Calculated properties

Within r2SCAN ΔSCF, a nitrogen interstitial defect neighboring an oxygen interstitial defect in silicon-I (charge +1, atom: N with 3 Si at 1.72 to 1.75 Å, part of the defect) (remark: such values missed their lab check; one k-point can split like atoms by about 0.3 eV) is found to have a core-level N 1s binding-energy shift (relative to N on Si's site at charge -1) of 0.58 eV, an initial-state part of the N 1s shift (relative to N on Si's site at charge -1) of 0.02 eV and a final-state (screening) part of the N 1s shift (relative to N on Si's site at charge -1) of 0.56 eV.
A surface Ta atom (bonded to 10 Ta, and to 2 C and Ru of the adsorbate; 0.1 Å above the adsorbate-free surface's top heavy atom) beside the adsorbed product of the step Ru(dmbd)(CO)3 → Ru(dmbd)(CO)2* + CO* (dmbd = 2,3-dimethylbutadiene) on clean Ta(110) surface (coverage 0.81 per nm²) was studied in RPBE ΔSCF on r2SCAN+rVV10 geometries (remark: its lab check passed, but had no case like this; the product may have lower forms), where its core-level Ta 4f7/2 binding energy (from the Fermi level, calibrated to one measured line) equals 22.25 eV and its core-level Ta 4f7/2 binding-energy shift (relative to the substrate's own line) equals 0.68 eV.
the reaction Cu(iPr-amd)* → Cu(CH3CH(CH2)NC(CH3)NCH(CH3)CH3)* + H* on Al-terminated θ-CuAl2(001) (iPr-amd: N,N'-diisopropylacetamidinate) was studied in harmonic transition-state theory on rev-vdW-DF2 (remark: this method missed its lab check on barriers), where its log10 of the forward rate constant in s⁻¹ (200 °C) equals -1.5, its log10 of the forward rate constant in s⁻¹ (300 °C) equals 0.9, its log10 of the forward rate constant in s⁻¹ (400 °C) equals 2.6, its log10 of the backward rate constant in s⁻¹ (300 °C, per site at unit coverages) equals 2.2 and its log10 of the reaction probability per collision from the gas (300 °C) equals 0.0.
the decomposition SiH3CH3* → SiH2CH3* + H* over Si-terminated IrSi(011), indexed with b < a < c was studied in optB88-vdW//rev-vdW-DF2 (remark: not checked against measurements), where its reaction energy (each species adsorbed separately) equals -1.32 eV.
Within r2SCAN+rVV10, tetragonal (P42/nmc) Hf0.5Zr0.5O2 with Mg on 6.25% of the cation sites and compensating vacancies on 3.12% of the O sites (clamped to the polar phase's (001) plane at +2% biaxial strain, in its own lowest orientation, one quasi-random Hf15Zr15Mg2O62 cell) (remark: not checked against measurements; the tetragonal cell is distorted, and is tetragonal only on average) is found to have a mean optical permittivity of 4.72.
The vacancy-mediated Al self-diffusion jump in Cu-Al compound CuAl (C2/m) (2.87 Å jump with fractional vector 0.16, -0.5, -0.04, from the 2d Al site to the 4i Al site whose nearest neighbor is Cu at 2.43 Å, cell with β = 125°) was studied in PBEsol + a wind-force scattering model (remark: the same calculation in r2SCAN missed its lab check), where its electron-wind coefficient K, the wind's effective charge times the resistivity (negative if pushed along the electron flow) (current along the jump) equals -75 μΩ cm.
Within B3LYP-D4/C-PCM, the aqueous cleavage of the Si-O bond of Si(OH)2-O in the ring Si(OH)2O(Si(OH)2O) (a cluster model of strained SiO2) by OH⁻ (3 further explicit waters, etchant at 1 mol/L, associative path) (remark: this method missed its lab check) is found to have a Gibbs energy rise at 25 °C (between the two points that set ωB97M-V's barrier) of 49.8 kJ/mol.
Within CCSD(T)//PBE0-D3(BJ), the gas-phase reaction Ba(acnac)2 → Ba(acnac) + acnac (acnac: 4-methylamino-3-penten-2-onato) (remark: not checked against measurements) is found to have a bond dissociation enthalpy at 298 K of 419.1 kJ/mol.